Simulation summary

DFT (PBEsol) run on Hf3Au (space group P4/mmm) finished: mean density of states in a window of roughly ±0.2 eV centred on E_F = 0.805 states/eV per atom, average band velocity magnitude at E_F = 2.891 10⁵ m/s
mBEEF run on VSiSe (space group P4/nmm) (remark: doubtful: it includes the strain energy of another functional's geometry) finished: ΔE_f = -0.4 eV atom⁻¹
HISS run on VC (space group P-6m2) finished: transverse sound velocity v_t of the polycrystalline aggregate = 5.761 km/s, elastic Debye temperature θ_D = 915.1 K
DFT (PBEsol) run on LaYCo (space group Immm, #71) finished: ΔE_f = -0.1 eV atom⁻¹
DFT (PBEsol) run on Pd5CoCu4Bi2 (space group Cm) finished: calculated density = 11.64 g/cc, ⟨d_NN⟩ = 2.629 Å, length of lattice vector a = 14.18 Å, b-axis length = 3.832 Å, length of lattice vector c = 7.825 Å, β (conventional cell) = 122.0 degrees
DFT (r2SCAN) run on In2GaP2As (space group Immm), at 20 GPa finished: V/N = 17 Å³/atom
DFT (r2SCAN) run on Y₂FeC (space group Immm, #71) finished: mean density of states in a window of roughly ±0.2 eV centred on E_F = 0.484 states/eV per atom, average band velocity magnitude at E_F = 3.414 10⁵ m/s, electron spin polarization in an energy window around E_F = -9.43 %, maximum local spin moment = 1.774 Bohr magnetons
hybrid DFT (HSE06) run on silver indium telluride (space group P4̄m2, #115) finished: computed energy band gap = 0.7 eV [experimental value: AgInTe2 (I-42d): band gap 0.99 eV (300 K, indirect, absorption)]
r2SCAN+D3(BJ) run on Hf2NbSe2Te4 (space group P3m1), +3% biaxial strain in the (0001) plane finished: V/N = 29 Å³/atom
HSE06+D3(BJ) run on TaMn₂S₆ (space group C2/m, #12), spins ferromagnetic finished: magnetic moment per atom = 0.7 μB/atom
DFT (r2SCAN) run on Ti₆CrOsRu₄ (space group Immm, #71) finished: mean density of states in a window of roughly ±0.4 eV centred on E_F = 0.457 states/eV per atom, electron spin polarization in an energy window around E_F = -52.10 %, maximum local spin moment = 2.122 Bohr magnetons
DFT (r2SCAN) run on Ti₃Ir₂NiIn₂Si (space group Amm2, #38), Pm order with 55% unlike pairs (remark: doubtful: a label or description may not fit the structure that was computed) finished: mean density of states in a window of roughly ±0.4 eV centred on E_F = 0.503 states/eV per atom, energy relative to the Amm2 ordering = 11.97 meV atom⁻¹
DFT (r2SCAN) run on Ti₃Ru (space group Fm3̄m, #225), at 10 GPa finished: mean density of states in a window of roughly ±0.2 eV centred on E_F = 0.751 states/eV per atom, average band velocity magnitude at E_F = 4.125 10⁵ m/s, electron spin polarization in an energy window around E_F = -4.20 %, maximum local spin moment = 1.216 Bohr magnetons
BEEF-vdW run on La2Rh2SiGeN2 (space group Imma), at 7.5 GPa finished: mean density of states in a window of roughly ±0.4 eV centred on E_F = 0.369 states/eV per atom
hybrid DFT (HSE06) run on VTa₃C₃Si (space group R3m, #160) (remark: doubtful: it includes the strain energy of another functional's geometry) finished: ΔE_f = -0.5 eV atom⁻¹
DFT (PBEsol) run on MnFeCo₄Ga₂ (space group R3m, #160), +1.2% biaxial strain in the (11-20) plane finished: V/N = 11 Å³/atom
rev-vdW-DF2 run on NbWRe₂Te₈ (space group Pmm2, #25) finished: ΔE_f = -0.1 eV atom⁻¹
DFT (PBEsol) run on Sc5C (space group R-3m) finished: ΔE_f = -0.2 eV atom⁻¹
DFT (r2SCAN) run on Ga2SbP (space group Pmc21) finished: transverse sound velocity v_t of the polycrystalline aggregate = 2.947 km/s, elastic Debye temperature θ_D = 336.0 K
PET-OMat-S (machine-learned potential) run on BaLaMn₂S₅ (space group P4/mmm, #123), at 2 GPa finished: V/N = 22 Å³/atom
SCAN run on Rb₂CoF₆ (space group Fm3̄m, #225) finished: computed energy band gap = 0.9 eV
PET-OMat-S (machine-learned potential) run on Au₇Li (space group I4/mmm, #139) finished: C44 = 22.70 GPa, Poisson's ratio ν_H in the Hill approximation = 0.418, longitudinal acoustic velocity (polycrystalline average) = 2.927 km/s, transverse sound velocity v_t of the polycrystalline aggregate = 1.097 km/s, elastic Debye temperature θ_D = 143.0 K
DFT (r2SCAN) run on Gd₂CN₂O₂ (space group P3̄m1, #164), +1.6% biaxial strain in the (0001) plane finished: magnetic moment per atom = 2.0 μB/atom
DFT (PBEsol) run on Hf4BC3 (space group Pm-3m), +1.6% uniaxial strain along [111] finished: V/N = 13 Å³/atom
DFT (r2SCAN) run on Tl₂PbBr₄ (space group C2/m, #12), -3.6% uniaxial strain along [100] finished: electron band mass = 0.29 m_e
DFT (r2SCAN) run on La4PdO8 (space group Cmmm) finished: calculated density = 7.051 g/cc, ⟨d_NN⟩ = 2.137 Å, length of lattice vector a = 5.458 Å, b-axis length = 12.68 Å, length of lattice vector c = 5.376 Å, mean distance between the palladium site and the 6 closest atoms = 1.993 Å
DFT (r2SCAN) run on Zr₂OsCo (space group R3̄m, #166), -1.5% biaxial strain in the (110) plane (remark: not the ground state) finished: magnetic moment per atom = 0.0 μB/atom
DFT (r2SCAN) run on LiIn₂S₃I (space group Cm, #8) (remark: doubtful) finished: directional harmonic mean hole mass ⟨1/m_h*⟩⁻¹ = 0.980 m_e
hybrid DFT (HSE06) run on Cu₂GaAlS₄ (space group I4̄, #82), +3% uniaxial strain along [110] finished: computed min. direct gap = 2.588 eV, directional harmonic mean hole mass ⟨1/m_h*⟩⁻¹ = 0.671 m_e, strain-induced change in total energy = 4.757 meV atom⁻¹, uniaxial stress (tension positive) = 2.897 GPa
SevenNet-l3i5 (machine-learned potential) run on Pd₃Al₇ (space group Im3̄m, #229) finished: Voigt–Reuss–Hill shear modulus = 24.26 GPa, Young's modulus E in the Hill approximation = 68.22 GPa, C11 = 171.7 GPa, C12 = 95.29 GPa, C44 = 17.76 GPa, Poisson's ratio ν_H in the Hill approximation = 0.406
DFT (PBEsol) run on B1 yttrium nitride, +1.6% biaxial strain in the (110) plane finished: strain-induced change in total energy = 8.538 meV atom⁻¹, average in-plane stress (tensile positive) = 5.870 GPa
DFT (PBEsol) run on SrFe₂Ga₅ (space group Immm, #71) finished: calculated density = 6.593 g/cc, ⟨d_NN⟩ = 2.473 Å, length of lattice vector a = 3.962 Å, b-axis length = 6.923 Å, length of lattice vector c = 10.06 Å, mean distance between the iron site and the 7 closest atoms = 2.426 Å